MoOCl4 adsorbed on the W(110)(2×1)-O surface with O in threefold hollows at 1/2 ML, coverage 0.88 per nm², intact; rev-vdW-DF2 (remark: partly dissociated, with a bond stretched by over 18%; at best metastable, as a reacted form is lower in r2SCAN+rVV10; a bond of the surface opens); shortest bond from adsorbate Mo to surface W: 2.79 Å